Crystal  Symmetry  Case  Theory  Result
MgO  Fm-3m  interstitial Fe, charge +2, 4 unpaired electrons  r2SCAN meta-GGA  radial distance R of the 2 nearest O atoms from Fe 1.79 Å; iron–oxygen separation for the 3rd to 4th closest neighbouring oxygen atoms 2.12 Å; radial distance R of the 2 nearest Mg atoms from Fe 2.18 Å
alpha-aluminium oxide  -  interstitial Fe atom, charge state +2  GGA-PBEsol  radial distance R of the 6 nearest O atoms from Fe 1.95 Å; radial force constant k_r between Fe and each of its 6 nearest O neighbours 10.6 eV/Å²; radial distance R of the 2 nearest Al atoms from Fe 2.22 Å; radial force constant k_r between Fe and each of its 2 nearest Al neighbours 9.9 eV/Å²
β-gallia  #12  Fe incorporated on the Ga sublattice, octahedral Ga site, neutral charge state with 5 unpaired electrons  r2SCAN meta-GGA  radial distance R of the 2 nearest O atoms from Fe 1.95 Å; radial force constant k_r between Fe and each of its 2 nearest O neighbours 6.5 eV/Å²; separation between iron and its 3rd closest neighbouring oxygen atom 1.96 Å; Fe–O stretching force constant for the 3rd nearest O atom 5.9 eV/Å²; d(Fe–O) for the 4th nearest O atom 2.06 Å; k_stretch(Fe–O) for the 4th nearest O 2.9 eV/Å²
rutile SnO2  P42/mnm  interstitial Fe, charge +3, 5 unpaired electrons  GGA-PBEsol  radial distance R of the 2 nearest O atoms from Fe 1.89 Å; iron–oxygen separation for the 3rd to 6th closest neighbouring oxygen atoms 2.10 Å